Calculated properties

We ran DFT (PBEsol) on CsRbSnF6 (space group P-3m1) (P-3m1 order with 100% unlike pairs) and found that its Γ-point frequency of the computational cell's topmost phonon branch is 544.3 cm⁻¹ and its energy relative to the ordered P3m1 structure is -0.014 meV per atom. When Ag9InSnSb (space group No. 99) (+1.6% uniaxial strain parallel to [110]) is calculated with DFT (PBEsol), the DOS near EF (about ±0.4 eV) is 0.311 states/eV per atom.